r²SCAN gives AlCaSiH [P3m1, #156] a formation energy of -0.5 eV/atom.
r²SCAN predicts that NbTi$_2$P$_2$H$_2$ [R-3m, #166] (remark: the magnetic order is undecided) has a magnetic moment of 0.1 μB/atom.
r2SCAN+rVV10 gives RhCuRb$_2$Cl$_6$ [P-3m1, #164] a formation energy of -1.5 eV/atom.
r²SCAN predicts that BeGa2O4 [P-3m1] has an electron effective mass of 0.36 m_e.
LDA predicts that TcHfSi [P-62m, #189] has a magnetic moment of 0.0 μB/atom.
r²SCAN predicts that AuRbN$_4$ [I4/mmm, #139] has a volume of 27 Å³/atom.
r²SCAN gives CsHgNbTe4 [I-4] a magnetic moment of 0.0 μB/atom.
r²SCAN gives ZnAu$_2$Sc [Fm-3m, #225] a density of 12.05 g/cm³, an energy above competing phases of 30 meV/atom, a cohesive energy of 3.73 eV/atom and a states at Fermi level of 0.45 per eV per atom.
PBE gives In$_4$YbNa [P-6m2, #187] a formation energy of -0.3 eV/atom.
r2SCAN+rVV10 predicts that NaAlF4 [Cmc21] has a magnetic moment of 0.0 μB/atom.
rev-vdW-DF2 gives WTa$_2$Si$_6$ [C222, #21] a magnetic moment of 0.0 μB/atom.
r²SCAN gives Au$_2$BaH [P-6m2, #187] a formation energy of -0.6 eV/atom.